First-principles data

Calculations on the (V$_\text{Hf}$ + Si$_\text{Hf}$) complex in o-HfO$_2$ (Pca2$_1$) (charge -4, C1 symmetry, local vibrational mode: the 2nd highest of 3, mainly a stretch of O-Si) with r2SCAN yield a share of the mode's kinetic energy (on an O 1.65 Å from the defect's Si) of 0.53, a share of the mode's kinetic energy (on the defect's Si) of 0.31 and a share of the mode's kinetic energy (on an O 1.66 Å from the defect's Si) of 0.05.
With r2SCAN, we obtain for the (Si$_\text{C}$ + Mg$_\text{Si}$) complex in 4H-SiC (P6$_3$mc) (4H polytype, charge +3, Cs symmetry, local vibrational mode: the 2nd highest of 4, mostly of atoms other than the defect's Si, in a phonon gap) a share of the mode's kinetic energy (on a Si 2.44 Å from the defect's Si, the lower in share of 2 such) of 0.03 and a share of the mode's kinetic energy (on a Si 2.49 Å from the defect's Si) of 0.02.
With r2SCAN, we obtain for the (O$_\text{i}$ + P$_\text{Si}$) complex in beta-Si$_3$N$_4$ (P6$_3$/m) (charge 0, Cs symmetry, local vibrational mode: the 2nd highest of 3, mostly of atoms other than the defect's P and O, in a phonon gap) a share of the mode's kinetic energy (on an N 1.69 Å from the defect's P, the higher in share of 2 such) of 0.24, a share of the mode's kinetic energy (on an N 1.69 Å from the defect's P, the lower in share of 2 such) of 0.19, a share of the mode's kinetic energy (on a nearby N) of 0.11, a share of the mode's kinetic energy (on the defect's P) of 0.07 and a share of the mode's kinetic energy (on an N 1.66 Å from the defect's P) of 0.02.
With r2SCAN, we obtain for the (H$_\text{i}$ + Si$_\text{In}$) complex in cubic InP (F$\bar{4}$3m) (charge 0, C3v symmetry, local vibrational mode: the highest of 7, mainly a stretch of Si-H) a share of the mode's kinetic energy (on the defect's H) of 0.97, a share of the mode's kinetic energy (on the defect's Si) of 0.03 and an angle of the motion from a ⟨111⟩ direction (for the defect's H) of 0 degrees.
With r2SCAN, we obtain for the (H$_\text{i}$ + V$_\text{As}$) complex in zinc-blende AlAs (charge 0, C2v symmetry, local vibrational mode: the 5th highest of 7, mostly of atoms other than the defect's H, in a phonon gap) (remark: the cell may be too small; may depend on the cell's size and k-points) a share of the mode's kinetic energy (on a nearby Al, the higher in share of 2 such) of 0.21, a share of the mode's kinetic energy (on a nearby Al, the lower in share of 2 such) of 0.19, a share of the mode's kinetic energy (on an Al 1.84 Å from the defect's H) of 0.17 and a share of the mode's kinetic energy (on an Al 1.83 Å from the defect's H) of 0.14.
With r2SCAN, we obtain for the (H$_\text{i}$ + H$_\text{i}$) complex in cubic GaP (charge 0, D2d symmetry, local vibrational mode: the highest of 3, mainly a stretch of H-H) a share of the mode's kinetic energy (on one of the defect's two H) of 0.50, a share of the mode's kinetic energy (on the other of the defect's two H) of 0.50 and an angle of the motion from a ⟨100⟩ direction (for the other of the defect's two H) of 2 degrees.
With r2SCAN, we obtain for the (Y$_\text{Ge}$ + P$_\text{Ge}$) complex in quartz-type GeO$_2$ (charge 0, C1 symmetry, local vibrational mode: the highest of 9, mainly a stretch of O-P) a share of the mode's kinetic energy (on an O 1.49 Å from the defect's P) of 0.57, a share of the mode's kinetic energy (on the defect's P) of 0.39, a share of the mode's kinetic energy (on an O 1.54 Å from the defect's P) of 0.02 and an angle of the motion from the c axis (for the defect's P) of 73 degrees.
Calculations on the (H$_\text{i}$ + Al$_\text{Sc}$) complex in bixbyite Sc$_2$O$_3$ (charge +1, C1 symmetry, local vibrational mode: the 3rd highest of 3, a bend or wag of H across its bond to O) with r2SCAN yield a share of the mode's kinetic energy (on the defect's H) of 0.91, a share of the mode's kinetic energy (on an O 0.99 Å from the defect's H) of 0.03 and an angle of the motion from a ⟨110⟩ direction (for the defect's H) of 8 degrees.
With r2SCAN, we obtain for the (Si$_\text{Y}$ + N$_\text{O}$) complex in bixbyite Y$_2$O$_3$ (charge +3, C1 symmetry, local vibrational mode: the 4th highest of 5) a share of the mode's kinetic energy (on an O 1.66 Å from the defect's Si) of 0.35, a share of the mode's kinetic energy (on an O 1.65 Å from the defect's Si) of 0.29, a share of the mode's kinetic energy (on the defect's Si) of 0.17, a share of the mode's kinetic energy (on an O 1.64 Å from the defect's Si) of 0.14 and a share of the mode's kinetic energy (on the defect's N) of 0.03.
Calculations on the (Sn$_\text{Ge}$ + P$_\text{Ge}$) complex in diamond-cubic Ge (Fd$\bar{3}$m) (at the measured lattice, charge +1, C3v symmetry, local vibrational mode: the highest of 2, 2-fold degenerate) with r2SCAN yield a share of the mode's kinetic energy (on the defect's P) of 0.78, a share of the mode's kinetic energy (on a Ge 2.41 Å from the defect's P, the highest in share of 3 such) of 0.07, a share of the mode's kinetic energy (on a Ge 2.41 Å from the defect's P, the 2nd highest in share of 3 such) of 0.06 and a share of the mode's kinetic energy (on a Ge 2.41 Å from the defect's P, the 3rd highest in share of 3 such) of 0.06.
Calculations on the (O$_\text{i}$ + Hf$_\text{Al}$) complex in corundum (Al$_2$O$_3$) (charge -1, C1 symmetry, local vibrational mode: the highest of 3) with r2SCAN yield a share of the mode's kinetic energy (on the defect's O) of 0.36, a share of the mode's kinetic energy (on an O 2.14 Å from the defect's O) of 0.26, a share of the mode's kinetic energy (on an O 2.16 Å from the defect's O) of 0.22, a share of the mode's kinetic energy (on a nearby O) of 0.07 and an angle of the motion from the c axis (for the defect's O) of 19 degrees.
Calculations on the (Ti$_\text{In}$ + N$_\text{O}$) complex in bixbyite In$_2$O$_3$ (charge +3, C1 symmetry, local vibrational mode: the 2nd highest of 2 found about its light atoms, mainly a stretch of Ti-N) with r2SCAN (remark: may lie within the host's longitudinal optical band) yield a share of the mode's kinetic energy (on the defect's N) of 0.18 and a share of the mode's kinetic energy (on a Ti 1.98 Å from the defect's N) of 0.13.
With r2SCAN, we obtain for B on Ga's site next to Mg on Ga's site in wurtzite GaN (P63mc) (charge 0, C1 symmetry, local vibrational mode: the 2nd highest of 9) a share of the mode's kinetic energy (on the defect's B) of 0.60, a share of the mode's kinetic energy (on an N 1.53 Å from the defect's B) of 0.23, a share of the mode's kinetic energy (on an N 1.49 Å from the defect's B) of 0.05, a share of the mode's kinetic energy (on an N 1.55 Å from the defect's B) of 0.04 and an angle of the motion from the c axis (for the defect's B) of 31 degrees.
With r2SCAN, we obtain for Sc on Zr's site next to Si on Zr's site in monoclinic ZrO2 (P21/c) (charge -1, C1 symmetry, local vibrational mode: the 3rd highest of 3, mainly a stretch of O-Si) a share of the mode's kinetic energy (on the defect's Si) of 0.36, a share of the mode's kinetic energy (on an O 1.66 Å from the defect's Si) of 0.29, a share of the mode's kinetic energy (on an O 1.65 Å from the defect's Si) of 0.15, a share of the mode's kinetic energy (on an O 1.72 Å from the defect's Si) of 0.06 and a share of the mode's kinetic energy (on an O 1.64 Å from the defect's Si) of 0.04.
With r2SCAN, we obtain for Al on La's site next to Zr on La's site in hexagonal La2O3 (P-3m1) (charge -1, C1 symmetry, local vibrational mode: the 4th highest of 4 found about its light atoms, mainly a stretch of O-Al) a share of the mode's kinetic energy (on an O 1.82 Å from the defect's Al) of 0.41, a share of the mode's kinetic energy (on the defect's Al) of 0.34, a share of the mode's kinetic energy (on an O 1.77 Å from the defect's Al) of 0.03, a share of the mode's kinetic energy (on an O 1.79 Å from the defect's Al) of 0.03, a share of the mode's kinetic energy (on an O 1.78 Å from the defect's Al) of 0.02 and an angle of the motion from the c axis (for the defect's Al) of 2 degrees.
With r2SCAN, we obtain for the (Si$_\text{Al}$ + N$_\text{O}$) complex in rhombohedral LaAlO$_3$ (R$\bar{3}$c) (charge 0, C1 symmetry, local vibrational mode: the only one, mainly a stretch of Si-N) a share of the mode's kinetic energy (on the defect's N) of 0.75, a share of the mode's kinetic energy (on the defect's Si) of 0.07 and an angle of the motion from the c axis (for the defect's N) of 53 degrees.